We ran rev-vdW-DF2 on Ni(CO)4 adsorbed on Al/Ni-terminated NiAl(110) and found that its shortest Ni_ads–Ni_surf distance is 2.67 angstrom, its shortest interfacial C–Ni bond, adsorbate C to surface Ni is 1.80 angstrom, its shortest interfacial C–Al bond, adsorbate C to surface Al is 2.35 angstrom, its shortest interfacial O–Al bond, adsorbate O to surface Al is 2.11 angstrom, its maximum Ni–C bond distance in the adsorbate is 1.98 angstrom and its maximum C–O bond distance in the adsorbate is 1.23 angstrom. When Ni(cyclo[CCHCHCHCH]) adsorbed on Ni(111) is calculated with rev-vdW-DF2, the shortest Ni_ads–Ni_surf distance is 2.32 angstrom, the shortest interfacial C–Ni bond, adsorbate C to surface Ni is 1.96 angstrom, the adsorbate Ni–C bond length is 1.87 angstrom and the r_max(C–C), adsorbate-internal bonds is 1.47 angstrom.